DFT results

At the SevenNet-0 (machine-learned potential) level, Co1 O3 Ru1 (R3̄) shows a lowest zone-center optical phonon frequency (negative if imaginary) of 87.14 cm-1.
At the PET-OMat-S (machine-learned potential) level, TaVPt4Ni2 (C222) shows a lowest zone-center optical phonon frequency (negative if imaginary) of 71.59 cm-1.